Computed values

Task: estimate the DFT (r2SCAN) result for SrPdP(001) surface (#198) (6.4-Å-thick slab).
Answer: mean NN distance 2.550 Å, distance between the top and bottom atomic planes of the slab 5.612 Å and minimum nearest-neighbour distance 2.287 Å

Q: What does DFT (r2SCAN) give for Sc_{Ge} in half-Heusler TiPtGe (on 1 of 8 sublattice sites)?
A: The net spin magnetic moment per cell is 1 μ_B and the maximum local spin moment is 0.448 μ_B.

Task: estimate the DFT (r2SCAN) result for MgScHfFe (#99).
Answer: average volume per atom 19.3 Å^3/atom

Task: estimate the hybrid DFT (HSE06) result for a neutral Ge vacancy in Ti2NbGe2 (P4/mbm) (40-atom cell, from the pure elements) (remark: doubtful: it includes the strain energy of another functional's geometry).
Answer: E_form 3.53 eV

Q: What does PET-OMat-S (machine-learned potential) give for RuCoCu2Al5 (#44)?
A: The VRH shear modulus G is 13.99 GPa, the VRH-averaged elastic modulus E is 40.06 GPa, the VRH Poisson's ratio is 0.431, the isotropic aggregate V_P is 4.873 km/s, the transverse acoustic velocity v_T in polycrystalline form is 1.693 km/s and the Debye temperature derived from elastic moduli is 227.6 K.

Q: What does DFT (LDA) give for Y3ScAg2(101) surface (#123) (6.8-Å-thick slab)?
A: The work function φ is 2.79 eV.

Task: estimate the r2SCANh result for V_{Fr}[0] in FrBe2BO3F2 (#155) (supercell of 36 atoms).
Answer: calculated largest energy gap near the Fermi level 7.214 eV, calculated E_LUMO − E_HOMO 0.000 eV, net spin magnetic moment per cell 1 μ_B and maximum local spin moment 0.096 μ_B

Q: What does PET-OMat-S (machine-learned potential) give for K2AgCoH6 (#164)?
A: The average volume per atom is 14.5 Å^3/atom.

Q: What does HSEsol give for Mo8Cr(100) surface (#139) (9.3-Å-thick slab)?
A: The electronic density of states near the Fermi level (within about 0.2 eV) is 0.642 states/eV per atom.

Q: What does DFT (PBEsol) give for Sb_{Tl}[0] in TlInSb4 (#191) (relative to the pure elements, supercell of 36 atoms) (remark: doubtful)?
A: The E_form is 0.71 eV.

Task: estimate the mBEEF result for Sb_{S} in zinc-blende BeS (on 1 of 27 sublattice sites).
Answer: net spin magnetic moment per cell 1 μ_B and maximum local spin moment 0.257 μ_B

Task: estimate the PET-MAD-S 1.6 (machine-learned potential) result for V_{Zr}[0] (next to 2 Y and 10 Zr) in YZr11 (#191) (36-atom host supercell, Zr-rich regime).
Answer: E_form 1.94 eV

Q: What does GFN1-xTB (tight binding) give for V_{Si}[0] (next to 2 Ge and 2 Si) in Si4Ge3Sn (#35) (supercell of 32 atoms)?
A: The calculated E_LUMO − E_HOMO is 0.000 eV.

Q: What does WC give for La3MnGa3Ge2 (#189) (remark: not the ground state)?
A: The magnetization M is 0.30 Bohr magnetons per atom.

Q: What does r2SCAN-L give for P_{O} (6-fold site) in LTO La2CuO4 (on 1 of 16 sublattice sites) (remark: doubtful: it includes the strain energy of another functional's geometry)?
A: The ΔE_sub is 4.85 eV.

Task: estimate the hybrid DFT (HSE06) result for Ti2Ga5(100) surface (#127) (18.1-Å-thick slab) (remark: doubtful: it includes the strain energy of another functional's geometry).
Answer: surface energy σ 1.66 J/m2

Q: What does DFT (PBEsol) give for CuAg5Al9 (#5)?
A: The average volume per atom is 15.8 Å^3/atom.

Task: estimate the DFT (PBEsol) result for HfZr4Ag(110) surface (#123) (4.4-Å-thick slab).
Answer: calculated electronic band gap 0.00 eV

Task: estimate the hybrid DFT (HSE06) result for Pd_{Co} (site 2 of 3) in Co3NiSi2 (#31) (on 1 of 12 sublattice sites) (remark: doubtful: it includes the strain energy of another functional's geometry).
Answer: ΔE_sub -0.33 eV

Task: estimate the SevenNet-l3i5 (machine-learned potential) result for BaBiS2F(100) surface (#129) (4.2-Å-thick slab).
Answer: surface energy σ 0.24 J/m2

Q: What does DFT (r2SCAN) give for Hf3Ru2Ni(110) surface (#123) (6.8-Å-thick slab)?
A: The mean NN distance is 2.695 Å, the distance between the top and bottom atomic planes of the slab is 4.601 Å and the minimum nearest-neighbour distance is 2.599 Å.

Task: estimate the SevenNet-0 (machine-learned potential) result for CaScSb (#139).
Answer: average volume per atom 27.2 Å^3/atom

Task: estimate the hybrid DFT (HSE06) result for In4P2AsSb (#121).
Answer: calculated largest energy gap near the Fermi level 0.628 eV and calculated E_LUMO − E_HOMO 0.628 eV

Task: estimate the SevenNet-l3i5 (machine-learned potential) result for Ti6Al2C (#225).
Answer: VRH Poisson's ratio 0.380, isotropic aggregate V_P 6.238 km/s, transverse acoustic velocity v_T in polycrystalline form 2.745 km/s and Debye temperature derived from elastic moduli 368.3 K